Within PBE, FePtNi6 [Cmcm] is found to have a cell volume per atom of 11.7 A^3/atom.